Computed values

According to DFT (r2SCAN), a neutral nitrogen monovacancy in MAX-phase InZr2N (N-rich limit) has an E_f of 4.60 eV.

At the r2SCAN+rVV10 level, a neutral zinc monovacancy in monoclinic SnZnAg2TeSe3 (#8) (Zn-rich limit) shows an E_f of 2.01 eV.

According to DFT (r2SCAN), a neutral O vacancy in NaLa2RuO6 (P21/c) (O-rich) has an E_f of 4.23 eV.

At the r2SCAN+rVV10 level, a neutral bismuth monovacancy in tetragonal CuBiOSe (#129) (Bi-rich limit) shows an E_f of 1.24 eV.